Computed values

atomic O adsorbed on Mo(110) precovered with 1.7 acac per nm², 1.75 nm² cell, acac: acetylacetonate / rev-vdW-DF2 (remark: the search may have missed a lower arrangement of the layer) / net Bader charge of the adsorbate: -1.10 e / Δφ on adsorption: -0.07 eV / highest harmonic vibrational frequency of the adsorbate: 483 cm^-1
IrO(hfac) adsorbed on Ir(100), hfac: hexafluoroacetylacetonate / rev-vdW-DF2 / net Bader charge of the adsorbate: -1.29 e / Δφ on adsorption at 1.86 nm² per adsorbate: 0.08 eV / highest harmonic vibrational frequency of the adsorbate: 3082 cm^-1
CH3CHOH adsorbed on Ru(0001) precovered with 2.0 CH2CHCHCH2 per nm², 1.02 nm² cell / rev-vdW-DF2 / net Bader charge of the adsorbate: -0.27 e / Δφ on adsorption: -0.18 eV / highest harmonic vibrational frequency of the adsorbate: 3498 cm^-1